Computed values

Crystal  Space group  System  experimental value  Method  Remark  Result
O6PbSn2Sr  Amm2  +3% uniaxial strain along [010]  -  DFT (PBE)  doubtful  directionally averaged hole effective mass (harmonic mean) 1.855 m_e
Ag2GaLuO4  P1  -  -  r2SCAN meta-GGA  -  directionally averaged hole effective mass (harmonic mean) 1.918 m_e
γ-copper monoiodide  -  -1.5% biaxial strain in the (111) plane  unstrained CuI (F-43m): hole mass 1.4 m_e (from emission band temperature shift, exciton-electron collision emission)  GFN1-xTB (tight binding)  -  directionally averaged hole effective mass (harmonic mean) 0.784 m_e; strain energy per atom 3.798 meV atom⁻¹; average in-plane stress (σxx + σyy)/2 (tensile > 0) -1.381 GPa
anti-CdCl2-type Cs2O  R-3m  -3.6% biaxial strain in the (0001) plane  -  MS2  -  directionally averaged hole effective mass (harmonic mean) 2.534 m_e; strain energy per atom 8.668 meV atom⁻¹; average in-plane stress (σxx + σyy)/2 (tensile > 0) -1.138 GPa
macedonite (lead(II) titanate)  -  +0.5% biaxial strain in the (001) plane  -  DFT (PBEsol)  -  directionally averaged hole effective mass (harmonic mean) 0.471 m_e; strain energy per atom 0.377 meV atom⁻¹; average in-plane stress (σxx + σyy)/2 (tensile > 0) 0.766 GPa
CaO7Zn6  Imm2  -  -  DFT (PBE)  -  directionally averaged hole effective mass (harmonic mean) 1.230 m_e
Al3GaO6  Cm  -  -  DFT (PBE)  -  directionally averaged hole effective mass (harmonic mean) 3.572 m_e
anhydrous magnesium chloride  P4_2/mnm  -1% biaxial strain in the (001) plane  -  DFT (PBE)  -  directionally averaged hole effective mass (harmonic mean) 1.520 m_e; strain energy per atom 0.853 meV atom⁻¹; average in-plane stress (σxx + σyy)/2 (tensile > 0) -0.587 GPa
Ge3Hf3N8  Pm  -  -  DFT (PBE)  doubtful  directionally averaged hole effective mass (harmonic mean) 2.530 m_e
GeO8SiZr2  P3  +1.5% uniaxial strain along [11-20]  -  DFT (PBEsol)  -  directionally averaged hole effective mass (harmonic mean) 2.268 m_e; strain energy per atom 0.657 meV atom⁻¹; uniaxial stress (+ tensile, − compressive) 0.701 GPa
AlGaInP3  P3m1  -  -  DFT (PBE)  -  directionally averaged hole effective mass (harmonic mean) 0.284 m_e
S5SeSn3  P3m1  +1.5% uniaxial strain along [0001]  -  PBE+D3(BJ)  -  directionally averaged hole effective mass (harmonic mean) 0.529 m_e; strain energy per atom 0.240 meV atom⁻¹; uniaxial stress (+ tensile, − compressive) 0.398 GPa
AlPSZn  R3m  -  -  DFT-LDA  -  directionally averaged hole effective mass (harmonic mean) 0.362 m_e
magnesium cobaltite  Pmmn  -3.6% biaxial strain in the (100) plane, other dimensions held  -  r2SCAN meta-GGA  doubtful  directionally averaged hole effective mass (harmonic mean) 3.072 m_e
YInAlN3  P3m1  -  -  WC  -  directionally averaged hole effective mass (harmonic mean) 0.717 m_e
In2N5Sc2Y  Immm  -  -  r2SCAN meta-GGA  doubtful  directionally averaged hole effective mass (harmonic mean) 0.494 m_e
AsNa3Se3  P2_13  -1.2% biaxial strain in the (001) plane  -  DFT-LDA  doubtful: the k-points may have missed a band edge, or a crossing of bands  directionally averaged hole effective mass (harmonic mean) 1.817 m_e
Cd6S5Se  P3m1  -0.8% biaxial strain in the (10-10) plane  -  GLLB-SC  -  directionally averaged hole effective mass (harmonic mean) 0.475 m_e
ZnLu2O4  I4/mmm  -  -  SCAN  -  directionally averaged hole effective mass (harmonic mean) 0.709 m_e
AlAs2Ga2Sb  Imm2  -  -  DFT (PBE)  doubtful: the gap is so narrow that the bands may be inverted  directionally averaged hole effective mass (harmonic mean) 0.054 m_e
GeO8Si3  P3  at 6 GPa  -  DFT (PBEsol)  -  directionally averaged hole effective mass (harmonic mean) 1.809 m_e
MoO5Zr  I4mm  at 4 GPa  -  DFT-LDA  doubtful  directionally averaged hole effective mass (harmonic mean) 1.475 m_e
Au3CsO2  P-3m1  -2.25% biaxial strain in the (10-10) plane  -  TPSS  -  directionally averaged hole effective mass (harmonic mean) 0.578 m_e
AsBa2Br2Cs  P-6m2  -  -  DFT (PBEsol)  doubtful  directionally averaged hole effective mass (harmonic mean) 1.359 m_e